| Formula | Space group | Method | Calculated energy band gap [eV] |
|---|---|---|---|
| C₁₁H₂₂INO₂ | P2₁ | hybrid DFT (HSE06) | 5.68 |